Computed values

formula; space group; functional; intrinsic conductivity normalised by the relaxation time τ at 900 K [×10¹⁸ per Ω m s]
MgCd3Te4; Amm2; r2SCAN+SOC; 0.0012